## Ir$_{3}$Sr$_{2}$O$_{8}$ (R$\bar{3}$m)
HSE06 hybrid DFT results
formation energy: -1.47 eV/atom

## Cu$_{2}$Ba$_{4}$Si$_{21}$ (Ama2)
r2SCAN meta-GGA results
density ρ: 3.80 g/cm³
formation energy with respect to competing phases: -5 meV atom⁻¹
energy of cohesion: 4.46 eV/atom
electronic density of states at the Fermi level N(E$_{F}$): 0.17 per eV per atom

## Ni$_{4}$Fe (I4/m)
r2SCAN meta-GGA results
highest magnetic moment on any atom: 3.09 μB
saturation magnetization: 1.26 T
spin polarization ratio at the Fermi energy (absolute value): 72 %
ferromagnetic stabilization energy relative to the lowest competing magnetic order: 70 meV per magnetic atom
observed: Ni4Fe (Fm-3m): saturation magnetisation 1.06 T

## TiCo2B4 (Immm), (112) surface
r2SCAN meta-GGA results
E$_{ad}$ (intact H$_{2}$O, r2SCAN): -0.88 eV